First-principles data

SnSi8C [R3m] by HSEsol => N(E) within ~0.2 eV of E$_F$ 0.094 states/eV per atom
SrCaZr$_2$O$_6$ [P4/mmm] by r2SCAN => ΔE$_f$ -3.52 eV per atom
O1-NiO2 [P-3m1] by r²SCAN+D3(BJ) => mean atomic volume 9.7 Å3/atom
HgBe$_7$S$_6$Se$_2$ [P3m1] by HSE06 => computed energy band gap 2.09 eV